DFT results

crystal  case  method  remark  ε(+2/+1) − E_VBM, In0.5Ga0.5As [eV]  energy from the +2/+1 defect transition level up to the In0.5Ga0.5As CBM [eV]  defect level (+2/+1) above E_V of a-Al2O3 [eV]  (+2/+1) charge transition level below the CBM of amorphous Al2O3 [eV]
an As vacancy near the interface of Al2O3 on cation-terminated In0.5Ga0.5As(001)  1.9 Å into the In0.5Ga0.5As from interface 2, the lower cation-terminated (001) face of In0.5Ga0.5As against Al2O3, at a site bonded to 2 Ga + 2 In  HSE06  one site in one model; one charge is only metastable; includes a wider rearrangement of the stack; the defect moves or rebonds away from this site; this method missed its lab check  -0.18  0.70  1.74  3.70